Simulation summary

With rev-vdW-DF2, we obtain for TDMAHf on a bare gold (111) surface (0.86 intact molecules per nm²) (remark: the same calculation in r2SCAN+rVV10 missed its lab check; the real surface's reconstruction is left out) an E_ads (negative for stable adsorption) of -1.55 eV.